When double perovskite Cs$_2$NaFeCl$_6$ is calculated with revPBE+D3 (remark: the highest of several), the ν$_{LO}$(Γ) is 275 cm-1. When RbClO$_3$ (R3m) is calculated with revPBE+D3 (remark: the highest of several in any direction), the ν$_{LO}$(Γ) is 968 cm-1. We ran r²SCAN+U on TbMnO3 (Pnma) (remark: the highest of several in any direction; with HSE06's ε∞) and found that its ν$_{LO}$(Γ) is 703 cm-1. In the lab, BeO (P63mc) shows a zone-centre LO phonon of 1095 cm⁻¹ (wurtzite, single crystal, E1). When alpha-BeO is calculated with r²SCAN+D3 (remark: the highest of several in any direction), the ν$_{LO}$(Γ) is 1123 cm-1. In experiments on GaN (P63mc), the zone-centre LO phonon is 736 cm⁻¹. When alpha-GaN is calculated with r2SCAN meta-GGA (remark: the highest of several in any direction), the ν$_{LO}$(Γ) is 741 cm-1. Experimentally, CdS (P63mc) has a zone-centre LO phonon of 305 cm⁻¹ (bulk value, Raman). When wurtzite CdS is calculated with B3LYP (remark: the highest of several in any direction), the ν$_{LO}$(Γ) is 287 cm-1. We ran r²SCAN+D4 on pyrochlore Y$_2$Ti$_2$O$_7$ (remark: the highest of several) and found that its ν$_{LO}$(Γ) is 737 cm-1. When rock-salt TiN is calculated with GGA-PBEsol (remark: the same as its TO mode, since it is a metal in this method), the ν$_{LO}$(Γ) is 536 cm-1.